Computed values

B₂In₂P₃Sb in #160 was studied in DFT (r2SCAN), where its calculated E_g equals 0.00 eV.
ScTe in #194 was studied in DFT-LDA, where its mean density of states in a window of roughly ±0.2 eV centred on E_F equals 0.524 states/eV per atom.
Ti4InAl in P-6m2 was studied in rev-vdW-DF2, where its mean density of states in a window of roughly ±0.2 eV centred on E_F equals 1.186 states/eV per atom.
Within DFT (PBEsol), CaSSbY in #160 is found to have a mean density of states in a window of roughly ±0.2 eV centred on E_F of 0.157 states/eV per atom and a Fermi velocity averaged over the Fermi surface of 4.418 10⁵ m/s.